First-principles data

Σ11 (332)[1-10] symmetric tilt grain boundary in rock-salt TiC
functional: r2SCAN + Landauer transport
remark: this method missed its lab check on pure metals' clean boundaries; may not be converged
AR: 11.9 fΩ m²
mean reflection coefficient for electrons: 79.8 %
ballistic Landauer conductance per unit area: 0.06711 ×10¹⁵ S/m²

(11-27) twin–matrix interface in TaN (structure type WC)
functional: LAK + Landauer transport
remark: the same calculation in r2SCAN missed its lab check on pure metals' clean boundaries; sensitive to the cell, as the crystal has few channels
AR: 141 fΩ m²
mean reflection coefficient for electrons: 72.8 %
ballistic Landauer conductance per unit area: 0.005160 ×10¹⁵ S/m²